Computed values

With HSE06, we obtain for Sc4PN3 (No. 221) (remark: doubtful: it includes the strain energy of another functional's geometry) an energy relative to the composition-weighted average of ScN and ScP in their Fm-3m forms of 385.8 meV atom⁻¹.